Calculated properties

1. bare silicon (001) surface with a 2×1 reconstruction, band of the Si-Si stretch of SiH2 bonded to Si (one mode per cell) at the reacting site after the step Si2H6(g) → Si2H5* + H* (at the two atoms of one dimer (bare Si and bare Si)), 2.4 nm² per periodic cell: rev-vdW-DF2 (remark: the product may have lower forms) mean bond length ⟨r⟩ of the stretching bonds 2.360 Å
2. amorphous SiO2 with a surface OH density of 4.1 nm⁻², band of the Si-O stretch of OH bonded to Si (mixed with the motion of the slab's own bonds; 2 modes per cell) at the reacting site after the step O-H* + Si(nPr)(OMe)3 → O-Si(nPr)(OMe)2* + MeOH, 1.5 nm² per periodic cell: DFT-PBEsol (remark: one small patch, and a learned potential made the glass; the product may have lower forms) mean bond length ⟨r⟩ of the stretching bonds 1.623 Å